When a (100)-oriented GaHo4S3 surface [Pm-3m] is calculated with r2SCAN, the surface energy is 0.81 J m⁻².